PBEsol ΔSCF on r2SCAN geometries run on a-HfO2 between two Ti3AlC(001) contacts, Al atom (bonded to 1 O at 1.90 Å and 7 Ti at 2.61 to 3.11 Å; 3.2 Å from the defect's centre; in the electrode's outer plane) at Al on Hf's site (2.9 Å into the amorphous HfO2 from the electrode's outer plane) in a stack (remark: atoms' shifts narrowly missed their lab check; one small model of the interface; includes a wider rearrangement of the stack; the stack's own moments are left out; the frozen core made Al's shifts 12% off in test molecules) finished: ΔBE of Al 2p (reference: mean line inside the electrode, defect absent) = 0.33 eV, initial-state (IS) core-level shift ΔE_IS of Al 2p, with the mean binding energy inside the electrode of the defect-free system taken as zero = 0.26 eV, Al 2p BE shift due to core-hole screening, relative to the mean line inside the electrode with the defect absent = 0.07 eV
r2SCAN ΔSCF run on alpha-aluminum(III) oxide, F-Ca pair (F_O–Ca_Al), charge -2, atom: Al with 1 F at 1.79 Å and 5 O at 1.89 to 2.02 Å, 1.8 Å from the defect (remark: such values missed their lab check, which had only other elements) finished: Al 2p XPS chemical shift relative to the defect-free host = -1.13 eV, Al 2p BE shift due to initial-state effects, relative to the perfect lattice = -0.57 eV, final-state contribution to the Al 2p core-level shift relative to the perfect crystal = -0.56 eV